Computed values

CCSD(T)//ωB97X-D3(BJ) gives the gas-phase ion-pair formation e⁻ + MoOCl(NMe2) → MoOCl⁻ + NMe2⁺ + e⁻ (remark: not checked against measurements; some of this molecule's thresholds have a large triples correction; a ground state's spin is unsure; the ion is taken intact, though it has a lower isomer) a 0 K thermochemical threshold energy of 10.83 eV.

B2GP-PLYP-D3(BJ)//ωB97X-D3(BJ) predicts that the reaction MoCl2(CO)(g) + e⁻ → MoCl2(g) + CO⁺(g) + 2e⁻ (remark: not checked against measurements; a ground state's spin is unsure) has a 0 K thermochemical threshold energy of 15.10 eV.

PBE0-D3(BJ)//ωB97X-D3(BJ) predicts that the gas-phase dissociative ionization e⁻ + TiMeF2 → TiF2 + CH3⁺ + 2 e⁻ (remark: not checked against measurements) has a 0 K thermochemical threshold energy of 12.71 eV.

CCSD(T)//ωB97X-D3(BJ) predicts that the gas-phase dissociative electron attachment e⁻ + WCl(OH) → WCl + OH⁻ (remark: not checked against measurements; a ground state's spin is unsure) has a 0 K thermochemical threshold energy of 3.33 eV.

ωB97M-V//ωB97X-D3(BJ) predicts that the gas-phase dissociative ionization e⁻ + GaMe(NMe2) → Ga(NMe2) + CH3⁺ + 2 e⁻ (remark: not checked against measurements) has a 0 K thermochemical threshold energy of 10.80 eV.

PBE0-D3(BJ)//ωB97X-D3(BJ) gives the gas-phase electron-impact dissociative ionization e + SbCl2(SH) → SbCl(SH)⁺ + Cl + 2e (remark: not checked against measurements) a 0 K thermochemical threshold energy of 11.12 eV.

ωB97M-V//ωB97X-D3(BJ) gives the gas-phase dissociative ionization e⁻ + GeCl3(dmp) → GeCl3⁺ + dmp + 2 e⁻ (dmp: 3-dimethylaminopropyl) (remark: not checked against measurements) a 0 K thermochemical threshold energy of 11.90 eV.

CCSD(T)//ωB97X-D3(BJ) gives the gas-phase ion-pair formation e⁻ + AlBrI → AlI⁺ + Br⁻ + e⁻ (remark: not checked against measurements) a 0 K thermochemical threshold energy of 7.83 eV.

r2SCAN-D4//ωB97X-D3(BJ) gives the gas-phase ion-pair formation e⁻ + AlMe2(CH2Ph) → AlMe(CH2Ph)⁺ (rearranged) + CH3⁻ + e⁻ (remark: not checked against measurements) a 0 K thermochemical threshold energy of 9.19 eV.

ωB97M-V//ωB97X-D3(BJ) predicts that the electron-induced heterolytic cleavage AlHF2 → AlHF⁺ + F⁻ in the gas phase (remark: not checked against measurements) has a 0 K thermochemical threshold energy of 11.08 eV.

PBE0-D3(BJ)//ωB97X-D3(BJ) gives the gas-phase dissociative electron attachment e⁻ + WCp2H → WCp2 + H⁻ (remark: not checked against measurements) a 0 K thermochemical threshold energy of 2.37 eV.

CCSD(T)//ωB97X-D3(BJ) gives the gas-phase dissociative electron attachment e⁻ + Si(nBu)Cl2 → SiCl2⁻ + nBu (remark: not checked against measurements) a 0 K thermochemical threshold energy of 0.75 eV.